Calculated properties

## reaction Al(N(CH3)2)3* → Al(N(CH3)2)2* + N(CH3)2* on Al-terminated RuAl(100) precovered with 1.9 tmm per nm², 1.61 nm² cell, tmm: trimethylenemethane
rev-vdW-DF2 results
aluminum-nitrogen distance in the activated complex (bond being broken): 2.94 Å
magnitude of the TS imaginary frequency with the slab atoms held fixed: 141 cm^-1
Q_ads^TS (Bader, net): -0.45 e
ZPE correction to E_a,fwd: -0.04 eV

## gaseous GeH3(NEt2), name: (diethylamino)germane
binary-encounter-Bethe (BEB) theory on G0W0 levels//ωB97X-D3(BJ) results
remark: not checked against measurements
k_ion (Maxwellian electrons, k_BT = 2 eV): 5e-16 m³/s
k_ion (Maxwellian electrons, k_BT = 3 eV): 3.9e-15 m³/s
k_ion (Maxwellian electrons, k_BT = 5 eV): 2.6e-14 m³/s
k_ion (Maxwellian electrons, k_BT = 10 eV): 1.3e-13 m³/s

## Ge(001) surface with a 2×1 surface unit cell and Cl termination, reaction PH3(g) + Cl* → PH2* + HCl(g) (exchange with a surface group; the two bonds swap partners) at a surface Ge atom, periodic surface cell, 2.56 nm²
transition-state theory on RPBE//r2SCAN+rVV10 results
remark: not checked against measurements
log10 of the number of barrier crossings per second per free site from the gas at 1 Torr, 300 °C: -8.9
log10 of the number of barrier crossings per second per free site from the gas at 1 Torr, 400 °C: -7.2
log10 of the number of barrier crossings per second per free site from the gas at 1 Torr, 500 °C: -5.9

## near-interface Ga dangling bond with three N back-bonds at SiO₂ on both polar faces of Al₀.₂₅Ga₀.₇₅N, 0.6 Å into the Al0.25Ga0.75N from interface 1, the metal face, (0001), of Al0.25Ga0.75N against SiO2, total charge 0, reaction: among the atoms of Ga• + NH3, a step that breaks N-H and forms Ga-H
LC-ωPBE + transition-state theory with a kT/h prefactor results
remark: one path at one site in one model; a more direct path may be much lower; not checked against measurements
base-10 logarithm of the zero-point-corrected forward rate in s⁻¹ at 125 °C: -3.4
base-10 logarithm of the zero-point-corrected forward rate in s⁻¹ at 400 °C: 3.5

## B on Ru's site in amorphous Ru80P20, mean over sites
RPBE on r2SCAN geometries results
remark: not checked against measurements; a learned potential made the glass; some hops differ from the host atom's; sites were chosen for an easy hop of the host's atom
impurity–vacancy binding energy with a neighboring V_Ru (positive values mean attraction): 0.04 eV

## a-In-Zn-O (cation ratio In:Zn = 1:5), Zn atom (bonded to 3 O; to 4 O without the defect; 2.61 Å from the defect) at an O vacancy with one H 2.6 Å away (charge +1; as H on metal; the missing O was bonded to 1 In and 3 Zn; the metals nearest to the vacant site are Zn at 2.4 Å, Zn at 2.6 Å, Zn at 2.7 Å, In at 2.9 Å and Zn at 3.1 Å)
r2SCAN results
remark: not checked against measurements; a learned potential made the glass; includes a lasting rearrangement of the glass; without the cell's charged background, about 0.2 eV higher per unit of positive charge; with the core hole its sign may differ
Zn 1s XPS binding energy shift (initial-state approximation) referenced to the mean of all Zn sites in the defect-free film: 1.17 eV
ΔE_B(Zn 1s, initial state) with respect to the same site in the defect-free cell: 1.04 eV

## 4H-carborundum, (F_{C}–Sc_{Si}) defect complex, 4H polytype, +2 charge state, C site with 4 Si neighbors at 1.88–1.90 Å and Si site with 4 C neighbors at 1.88–1.89 Å
r2SCAN results
remark: such values missed their lab check
Si 2p E_B(defective) − E_B(pristine) in the initial-state picture for an atom 2.4 Å from the defect centre: 1.87 eV
C 1s E_B(defective) − E_B(pristine) in the initial-state picture for an atom 2.6 Å from the defect centre: -0.09 eV
C 1s E_B(defective) − E_B(pristine) in the initial-state picture for an atom 2.7 Å from the defect centre: -0.13 eV
initial-state ΔE_B(Si 2p), defective minus perfect crystal, for a single atom 2.7 Å from the defect centre (lower signed value of 2 site types there): 1.76 eV
initial-state ΔE_B(Si 2p) w.r.t. perfect crystal (one atom at r = 2.7 Å from defect center, higher-valued of 2 site types at this r): 1.82 eV
C 1s E_B(defective) − E_B(pristine) in the initial-state picture for an atom 2.8 Å from the defect centre: -0.17 eV

## elemental tantalum [No. 136], rhodium diffusing interstitially
r2SCAN results
net Bader charge of the Rh atom in the transition state: -1.63 e
transition-state rhodium magnetic moment: 0 Bohr magnetons
relaxation volume at the saddle point: 21.3 Å^3
nearest rhodium-tantalum distance at the transition state: 2.35 Å

## a-Ga-Zn-O (cation ratio Ga:Zn = 1:1), Ga atom (bonded to 4 O; 3.75 Å from the defect) at an O vacancy (charge +2; the missing O was bonded to 4 Zn; nearest metals Zn at 2.3 Å, Zn at 2.5 Å, Zn at 2.7 Å, Zn at 2.7 Å and Ga at 3.3 Å)
r2SCAN results
remark: not checked against measurements; a learned potential made the glass; without the cell's charged background, about 0.2 eV higher per unit of positive charge; with the core hole its sign may differ
Ga 1s XPS binding energy shift (initial-state approximation) referenced to the mean of all Ga sites in the defect-free film: -0.07 eV
ΔE_B(Ga 1s, initial state) with respect to the same site in the defect-free cell: 0.15 eV

## clean surface of Al₂O₃ in the amorphous phase, surface Al atom (bonded to 3 O, and to S of the adsorbate; level with the adsorbate-free surface's top heavy atom) beside reacted EtSH (split into C2H5S (on Al) and H (on O)), 0.90 nm⁻² coverage
HSE06 ΔSCF on r2SCAN+rVV10 geometries results
remark: its lab check passed, but had no case like this; one small patch, and a learned potential made the glass; its calibration, in a metal, may not carry over; other products may be lower
binding energy E_b of the aluminum 2p3/2 level with respect to the vacuum level of the surface without adsorbates (calibrated to one measured line): 79.30 eV

## BP:C (F-43m, N_C = 6.7×10²⁰ cm⁻³, 1.56% of B sites), without spin-orbit coupling, periodic arrangement of neutral dopant atoms, undoped bulk r2SCAN cell dimensions
LAK on r2SCAN geometries results
remark: not checked against measurements; the mass is rough, as the band is strongly mixed
ratio of doped to pristine band group velocity at the Fermi level, with supercell folding corrected for: 0.99

## ZrSSe (Se/Zr/S, bottom to top) atop monolayer ZrSe₂, AbC AcB stacking, stacking sequence read from the bottom up, capital letters denote anions, lattice-matched by strain
optB86b-vdW results
remark: not checked against measurements
calculated band gap: 0.25 eV